Formula; Space group; Case; Theory; Remark; Result
β-MgPd₃; Pm-3m; monocrystalline with (110) top facet, current flow in the plane of that facet and normal to [001], zero surface specularity; r2SCAN + a Boltzmann size-effect model; "not checked against measurements; its bulk resistivity comes from a calculation that missed its lab check"; "ρ(295 K) of a square wire, w = h = 5 nm 27.0 μΩ·cm; ρ(295 K) of a square wire, w = h = 10 nm 18.1 μΩ·cm; ρ(295 K) of a square wire, w = h = 20 nm 13.3 μΩ·cm"
Au2ScAl; Fm-3m; (111) top surface, current along [10-1], single crystal with fully diffuse surfaces; r2SCAN + a Boltzmann size-effect model; "not checked against measurements; its bulk resistivity comes from a calculation that missed its lab check; the phonons aren't converged; the lattice has imaginary phonons at 295 K in one or more functionals"; "ρ(295 K) of a square wire, w = h = 5 nm 66.1 μΩ·cm; ρ(295 K) of a square wire, w = h = 10 nm 53.6 μΩ·cm; ρ(295 K) of a square wire, w = h = 20 nm 47.7 μΩ·cm"
Cu₂Cd Laves phase; P6₃/mmc; monocrystalline, zero surface specularity, mean over crystallographic orientations; r2SCAN + a Boltzmann size-effect model; "not checked against measurements; its bulk resistivity comes from a calculation that missed its lab check"; "ρ(295 K) of a square wire, w = h = 5 nm 26.1 μΩ·cm; ρ(295 K) of a square wire, w = h = 10 nm 16.6 μΩ·cm; ρ(295 K) of a square wire, w = h = 20 nm 11.6 μΩ·cm; ρ(295 K) of a square wire, w = h = 50 nm 8.70 μΩ·cm"
Li₂AgIn; F-43m; monocrystalline, zero surface specularity, mean over crystallographic orientations; PBEsol + a Boltzmann size-effect model; "not checked against measurements; its bulk resistivity comes from a calculation that missed its lab check"; "ρ(295 K) of a square wire, w = h = 5 nm 26.0 μΩ·cm; ρ(295 K) of a square wire, w = h = 10 nm 16.7 μΩ·cm; ρ(295 K) of a square wire, w = h = 20 nm 11.9 μΩ·cm; ρ(295 K) of a square wire, w = h = 50 nm 9.16 μΩ·cm"
β-tungsten monoboride; Cmcm; J ∥ [100] on (011), single crystal, Fuchs-Sondheimer-type diffuse surfaces with p = 0; r2SCAN + a Boltzmann size-effect model; "not checked against measurements; its bulk resistivity comes from a calculation that missed its lab check"; "ρ(295 K) of a square wire, w = h = 5 nm 37.6 μΩ·cm; ρ(295 K) of a square wire, w = h = 10 nm 26.9 μΩ·cm; ρ(295 K) of a square wire, w = h = 20 nm 21.5 μΩ·cm"
D022-TiGa₃; I4/mmm; monocrystalline with (100) top facet, current flow in the plane of that facet and normal to [010], zero surface specularity; r2SCAN + a Boltzmann size-effect model; "not checked against measurements; its bulk resistivity comes from a calculation that missed its lab check"; "ρ(295 K) of a square wire, w = h = 5 nm 37.1 μΩ·cm; ρ(295 K) of a square wire, w = h = 10 nm 25.2 μΩ·cm; ρ(295 K) of a square wire, w = h = 20 nm 18.9 μΩ·cm"
YNi₄Si; Cmmm; (110) top surface, in-plane current perpendicular to [001], single crystal, fully diffuse surfaces, setting with a < b; r2SCAN + a Boltzmann size-effect model; "not checked against measurements; its bulk resistivity comes from a calculation that missed its lab check"; "ρ(295 K) of a square wire, w = h = 5 nm 31.1 μΩ·cm; ρ(295 K) of a square wire, w = h = 10 nm 22.3 μΩ·cm; ρ(295 K) of a square wire, w = h = 20 nm 17.9 μΩ·cm"
LiC6; P6/mmm; (10-10) top surface, current along [0001], single crystal with fully diffuse surfaces; r2SCAN + a Boltzmann size-effect model; "not checked against measurements; its bulk resistivity comes from a calculation that missed its lab check"; "ρ(295 K) of a square wire, w = h = 5 nm 138 μΩ·cm; ρ(295 K) of a square wire, w = h = 10 nm 79.2 μΩ·cm; ρ(295 K) of a square wire, w = h = 20 nm 48.2 μΩ·cm"
B19 MoRh; Pmma; (011) top surface, current along [100], single crystal with fully diffuse surfaces; PBEsol + a Boltzmann size-effect model; "not checked against measurements; its bulk resistivity comes from a calculation that missed its lab check; the lattice has imaginary phonons at 295 K in one or more functionals"; "ρ(295 K) of a square wire, w = h = 5 nm 21.5 μΩ·cm; ρ(295 K) of a square wire, w = h = 10 nm 16.6 μΩ·cm; ρ(295 K) of a square wire, w = h = 20 nm 14.0 μΩ·cm"
D022 TaPd₃; -; J ∥ [1-10] on (111), single crystal, Fuchs-Sondheimer-type diffuse surfaces with p = 0; r2SCAN + a Boltzmann size-effect model; "not checked against measurements; its bulk resistivity comes from a calculation that missed its lab check"; "ρ(295 K) of a square wire, w = h = 5 nm 40.9 μΩ·cm; ρ(295 K) of a square wire, w = h = 10 nm 24.7 μΩ·cm; ρ(295 K) of a square wire, w = h = 20 nm 16.5 μΩ·cm"
NiAs-type CuSn; -; monocrystalline with (10-10) top facet, current flow in the plane of that facet and normal to [-12-10], zero surface specularity; r2SCAN + a Boltzmann size-effect model; "not checked against measurements; its bulk resistivity comes from a calculation that missed its lab check"; "ρ(295 K) of a square wire, w = h = 5 nm 27.6 μΩ·cm; ρ(295 K) of a square wire, w = h = 10 nm 17.8 μΩ·cm; ρ(295 K) of a square wire, w = h = 20 nm 12.4 μΩ·cm"
CrB-type HfAl; -; J ∥ [100] on (010), single crystal, Fuchs-Sondheimer-type diffuse surfaces with p = 0; r2SCAN + a Boltzmann size-effect model; "not checked against measurements; its bulk resistivity comes from a calculation that missed its lab check"; "ρ(295 K) of a square wire, w = h = 5 nm 22.1 μΩ·cm; ρ(295 K) of a square wire, w = h = 10 nm 18.0 μΩ·cm; ρ(295 K) of a square wire, w = h = 20 nm 16.0 μΩ·cm"
orthorhombic copper germanide; -; (001) top surface, in-plane current perpendicular to [100], single crystal, fully diffuse surfaces, setting with a < b; r2SCAN + a Boltzmann size-effect model; "not checked against measurements; its bulk resistivity comes from a calculation that missed its lab check"; "ρ(295 K) of a square wire, w = h = 5 nm 24.0 μΩ·cm; ρ(295 K) of a square wire, w = h = 10 nm 15.8 μΩ·cm; ρ(295 K) of a square wire, w = h = 20 nm 11.6 μΩ·cm"
Ru₂Si; Pnma; monocrystalline with (011) top facet, current flow in the plane of that facet and normal to [100], zero surface specularity; r2SCAN + a Boltzmann size-effect model; "not checked against measurements; its bulk resistivity comes from a calculation that missed its lab check"; "ρ(295 K) of a square wire, w = h = 5 nm 65.2 μΩ·cm; ρ(295 K) of a square wire, w = h = 10 nm 53.1 μΩ·cm; ρ(295 K) of a square wire, w = h = 20 nm 47.2 μΩ·cm"
β′-AgZn; Pm-3m; (111) top surface, current along [10-1], single crystal with fully diffuse surfaces; r2SCAN + a Boltzmann size-effect model; "not checked against measurements; its bulk resistivity comes from a calculation that missed its lab check"; "ρ(295 K) of a square wire, w = h = 5 nm 24.1 μΩ·cm; ρ(295 K) of a square wire, w = h = 10 nm 14.4 μΩ·cm; ρ(295 K) of a square wire, w = h = 20 nm 9.62 μΩ·cm"
cuprostibite (dicopper antimonide); -; monocrystalline, zero surface specularity, mean over crystallographic orientations; r2SCAN + spin-orbit coupling + a Boltzmann size-effect model; "not checked against measurements; its bulk resistivity comes from a calculation that missed its lab check"; "ρ(295 K) of a square wire, w = h = 5 nm 34.0 μΩ·cm; ρ(295 K) of a square wire, w = h = 10 nm 21.9 μΩ·cm; ρ(295 K) of a square wire, w = h = 20 nm 15.8 μΩ·cm; ρ(295 K) of a square wire, w = h = 50 nm 12.2 μΩ·cm"